Computed values

Formula  Case  Functional  Bond distance of the new Ga-As bond in the product state [Å]  Bond distance of the new Cl-Ga bond in the product state [Å]
adsorbate-free GaAs(110)  reaction GaCl3(g) → GaCl2* + Cl* (dissociative adsorption; GaCl2 goes to the As atom and Cl to the Ga atom) at two bonded surface atoms (bare Ga and bare As), 1.35 nm² surface cell  r2SCAN+rVV10  2.34  2.18